Simulation summary

r2SCAN+rVV10 predicts that a Si atom (in C3H9OSi; bonded to O and 2 C, and to O of the surface) of the adsorbed product of the step O-H* + SiMe3(OMe) → O-SiMe2(OMe)* + CH4 on amorphous SiO₂ with 4.1 OH groups/nm² (coverage 0.69 × 10¹⁴ cm⁻²) (remark: one small patch, and a learned potential made the glass; the surface is metastable, as it has a lower form; the product may have lower forms) has a Si–O bond length of 1.67 Å, a smallest bonded Si–C distance of 1.84 Å, a distance from Si to its farthest bonded C neighbor of 1.85 Å, a r(Si_ads–O_surf) of 1.64 Å and a height above the topmost non-hydrogen atom of the adsorbate-free surface of 0.8 Å. r2SCAN-D4//PBE0-D3(BJ) gives the gas-phase reaction HfCl3(OiPr) → HfHCl3 + Me2CO (remark: not checked against measurements) a heat of reaction at 298 K (ΔH, negative if exothermic) of 257.5 kJ/mol. r2SCAN+rVV10 gives the reaction [C11H19O2]* + Ru(tmm)(CO)3 → [C11H19O2]Ru(tmm)(CO)2* + CO (Ru(tmm)(CO)3 = tricarbonyl(trimethylenemethane)ruthenium) at a full inhibitor layer of 2,2,6,6-tetramethyl-3,5-heptanedione (enol) (bound by Hthd → C11H19O2* + ½ H2; 1.9 per nm²) on clean Ru(0001) surface (supercell area of 1.57 nm²) (remark: not checked against measurements; an unconfirmed saddle) an E_TS − E(separated reactants) of 1.66 eV and an activation energy E_a referenced to the adsorbed state of 2.26 eV. PBEsol gives polar orthorhombic (Pca21) Hf₀.₅Zr₀.₅O₂ (σ = 0, Hf₁₆Zr₁₆O₆₄ SQS (one configuration), monodomain, direction 1 = longest axis, direction 3 = +P defined from the fluorite structure) (remark: not checked against measurements) a 33 component of the piezoelectric strain tensor d of -2.3 pm/V, a 31 component of the piezoelectric strain tensor d of -2.4 pm/V, a 32 component of the piezoelectric strain tensor d of -2.4 pm/V, a 15 component of the piezoelectric strain tensor d of -2.7 pm/V, a 24 component of the piezoelectric strain tensor d of 8.4 pm/V and a d33,f piezo coefficient of a clamped thin film (c-axis direction) of -3.82 pm/V. r2SCAN-D4//ωB97X-D3(BJ) gives the gas-phase reaction Si(CH3)3(NHSi(CH3)3) + SiH(NH2)3 → SiH(CH3)3 + Si(CH3)3(NHSi(NH2)3) (second reactant: a molecular model of a hydride on nitride; surface modeled: silicon nitride) (remark: not checked against measurements) an activation enthalpy ΔH‡ at 298 K for the singlet pathway from isolated reactants of 127.1 kJ/mol. transition-state theory on rev-vdW-DF2//r2SCAN+rVV10 gives the reaction TaCl5 → TaCl4* + Cl* at a full inhibitor layer of (dimethylamino)trimethylsilane (bound by SiMe3(NMe2) → SiC5H14N* + ½ H2; 2.0 per nm²) on clean Mo(110) surface (1.54 nm² surface unit cell, gas-phase pressure of 10 Pa) (remark: not checked against measurements; from a constrained structure, not a true saddle; the inhibitors move aside, over an unknown barrier; the top may be a constrained point on the way into the layer; with estimated vibrations) an Arrhenius activation energy of the reaction from the adsorbed state at 400 °C of 0.38 eV, a log10 k_fwd (k_fwd in s⁻¹, adsorbed reactant) at 400 °C of 10.8, a log10(k_−1/s⁻¹) for the reverse step at 400 °C of -11.1 and a log10 of the reactive sticking coefficient at 400 °C of -1.9. PBEsol + Boltzmann transport predicts that atomically flat, clean C49 HfSi₂ (010) surface with Si termination (surface termination: first layer 2.10 Å above second layer ((Hf)), primitive in-plane cell) (remark: the same calculation in r2SCAN missed its lab check on pure metals) has a surface diffuseness 1 − p (0 = fully specular) of 0.048, a current-direction-averaged slope of film resistivity versus inverse thickness per surface, thick-film limit of 1.08 μΩ cm nm, a thickness-normalised excess resistivity Δρ·d for one surface of a thick film, current in the [001] direction of 0.12 μΩ cm nm, a thickness-normalised excess resistivity Δρ·d for one surface of a thick film, current in the [100] direction of 2.05 μΩ cm nm, a 1 - p, unrelaxed (0 for a specular surface) of 0.037 and a fully diffuse value of one surface's contribution to (ρ − ρ_0)d in a thick film of 22.69 μΩ cm nm. optB86b-vdW on r2SCAN geometries gives Li migration by the vacancy mechanism in Rh [Fm-3m] (on Rh's site, paired with a vacancy of Rh) (remark: not checked against measurements) an E_m (3D) of 1.62 eV, a highest saddle-point energy for solute jumps, relative to the most stable solute–vacancy pair of 0.52 eV and an impurity–vacancy binding energy (positive if attractive) of 0.02 eV. ωB97X-D3(BJ) predicts that the gas-phase reaction HfI4 + Si(OH)2(OSiH3)2 → Hf(OSi(OH)(OSiH3)2)I3 + HI (second reactant: a molecular model of a geminal silanol; surface modeled: silica) (remark: the new group bends back onto the metal, which a surface may not allow) has an interatomic distance R(Hf-O) of the newly created bond in the first product of 1.96 Å, a Mayer bond order (MBO) of the newly formed Hf–O bond in the first product of 1.03 and a Hf Hirshfeld charge (first product) of 0.52 e. r2SCAN on HSE06 geometries gives Co at an interstitial site in baddeleyite-type hafnium oxide (charge +2, spin 1/2, about Ci symmetry, nucleus: Co with 4 O at 1.87 to 1.89 Å and 2 Hf at 2.53 Å, part of the defect and with the most spin) a ∫(ρ↑ − ρ↓) dV over the atom's Voronoi cell of 1.009 electrons. HSE06 at r2SCAN's lattice predicts that H at an interstitial site next to F incorporated on the O sublattice in monoclinic HfZrO₄ (HZO) [Pc] (polar orthorhombic phase, Hf and Zr in alternate (001) planes, charge 0, at a 3-fold site of O, C1 symmetry, local vibrational mode: the 3rd highest of 3) has a harmonic vibrational frequency (96-site supercell, single k-point) of 1073 cm⁻¹. r²SCAN predicts that a Ga atom (bonded to 4 O; 3.87 Å from the defect) at an O vacancy (charge +2; the missing O was bonded to 3 Ga; nearest metals Ga at 2.5 Å, Ga at 2.7 Å, Ga at 3.3 Å, Zn at 3.3 Å and Zn at 3.4 Å) in amorphous In-Ga-Zn oxide (In:Ga:Zn = 1:2:1) (remark: not checked against measurements; a learned potential made the glass; includes a lasting rearrangement of the glass; without the cell's charged background, about 0.2 eV higher per unit of positive charge; with the core hole its sign may differ) has an initial-state gallium 1s core-electron binding energy minus its mean value in the film without defects of -0.35 eV and a Ga 1s binding energy shift in the initial-state approximation, relative to the same atom without the defect of -0.07 eV. HSE06 gives polar orthorhombic HfO₂ whose cation sites are 3.12% Y and 3.12% Sc, with 1.56% of the O sites vacant to compensate (fully relaxed, single Hf₃₀YScO₆₃ SQS) (remark: not checked against measurements) a lattice parameter a of 5.247 Å, a unit-cell parameter b of 5.044 Å and a lattice constant c of 5.082 Å. B2GP-PLYP-D3(BJ)//ωB97X-D3(BJ) predicts that gas-phase negative ion formation via e⁻ + HfHF₃ → HfF₃⁻ + H (remark: not checked against measurements) has a thermochemical threshold at 0 K of 2.09 eV. r2SCAN + Boltzmann transport with a constant mean free path predicts that RuB2 [Pmmn] (r2SCAN structure, axes a < c < b) (remark: this method missed its lab check; a component's sign depends on the scattering that is assumed; the bands' parts of the mean Hall coefficient nearly cancel, so unequal scattering could change even its sign) has an ordinary Hall coefficient R_0 at 295 K in a weak field parallel to a (negative for electron-like carriers) of -2.67 ×10⁻¹⁰ m³/C, a 295 K ordinary Hall coeff. (low field, B along b, − for electrons, + for holes) of -0.785 ×10⁻¹⁰ m³/C, a low-field ordinary R_H (295 K, H ∥ c) of 4.18 ×10⁻¹⁰ m³/C and an ordinary Hall coefficient R_0 in the weak-field limit at 295 K, averaged over directions (negative for electron-like carriers) of 0.244 ×10⁻¹⁰ m³/C. r2SCAN + T-matrix and Boltzmann transport predicts that vanadium incorporated on the In sublattice in rhombohedral ZnInGaO₄ (indium gallium zinc oxide) [R3m] (modeled as ordered, 1 x 10^20 defects per cm^3 of charge +2, ignoring phonon scattering by free carriers, mean over all directions) (remark: this method missed its lab check on dopants that give free carriers; the defect's scattering is probably a little low; the change in the bonds probably reaches beyond the atoms calculated; the real, disordered material conducts heat much less well) has a κ_lat at 300 K with boundary scattering (L = 20 nm) of 4.67 W m-1 K-1, a κ_lat at 300 K with boundary scattering (L = 100 nm) of 7.62 W m-1 K-1 and a κ_lat at 300 K with boundary scattering (L = 1000 nm) of 12.7 W m-1 K-1. ωB97M-V/SMD//B3LYP-D4 with no outer waters predicts that aqueous-phase [BiCl(OH)(H₂O)₄]+ (pentagonal pyramidal, singlet) has a Wiberg index W_Bi–Cl of 0.59, a Bi–hydroxido Wiberg BO of 0.72, a smallest Bi–O(water) Wiberg bond index (WBI) of 0.15 and a Bi–H₂O Wiberg bond order (highest value) of 0.23. r2SCAN-D4//ωB97X-D3(BJ) gives the electron-attachment-induced cleavage of vapor-phase LuI₂ into neutral LuI and the atomic iodine anion (remark: not checked against measurements) a thermochemical threshold at 0 K of 0.47 eV. LAK on r2SCAN geometries predicts that an O atom (bonded to 4 In; 3.43 Å from the defect) at an O vacancy (charge +2; the missing O was bonded to 3 In and 1 Ga; nearest metals Ga at 1.9 Å, In at 2.3 Å, In at 2.5 Å, In at 2.5 Å and In at 3.4 Å) in non-crystalline In-Ga oxide of metal composition In:Ga = 3:1 (remark: such values missed their lab check; a learned potential made the glass; includes a lasting rearrangement of the glass) has a C_Q(¹⁷O) of 2.66 MHz. ωB97X-D3(BJ) predicts that gaseous Mg(OH)2 (name: dihydroxomagnesium) has a zero-point vibrational energy of 0.638 eV, a lowest harmonic vibrational wavenumber of 57 cm⁻¹ and a highest normal-mode frequency (harmonic) of 4084 cm⁻¹. RPBE//rev-vdW-DF2 predicts that CH₃CO* dissociation to CH₃C* + O* on the CoAl(110) surface exposing both Al and Co has an energy barrier for the surface reaction from the adsorbed initial state of 0.53 eV. B3LYP-D4/C-PCM with no outer waters gives aqueous [TiOCl(H2O)4]⁺ (distorted octahedral, singlet) a highest vibrational wavenumber in the harmonic approximation of 3832 cm⁻¹. rev-vdW-DF2//r2SCAN+rVV10 gives the reaction Hf(NMe2)4 → Hf(NMe2)3* + NMe2* (Hf(NMe2)4 = tetrakis(dimethylamido)hafnium) at a full inhibitor layer of butylphosphonic acid (bound by BuPO3H2 → PC4H10O3* + H*; 3.8 per nm²) on clean TiSi₂(001) with the C54 structure (supercell area of 1.57 nm²) (remark: not checked against measurements; other bonds change too; the slab has a lower form) a reaction energy with the products still adsorbed, referenced to the separated reactants of -0.99 eV. r2SCAN with HSE06 band edges predicts that In incorporated on the Dy sublattice in cubic dysprosium oxide (substitutional 8a site bonded to 6 O, mean bond length at the site 2.28 Å, chemical-potential limit that minimises the formation energy, μ_In − μ_In(elemental) = -2.99 eV, μ_Dy − μ_Dy(elemental) = -7.83 eV) (remark: the guest's 4f shell is frozen; not checked against measurements) has a charge-state 0 formation energy (E_F at the VB maximum) of 0.21 eV, a charge-state -1 formation energy (E_F at the VB maximum) of 5.34 eV, a charge-state -2 formation energy (E_F at the VB maximum) of 9.76 eV and an energy of defect formation with the Fermi level at the gap centre of 0.21 eV.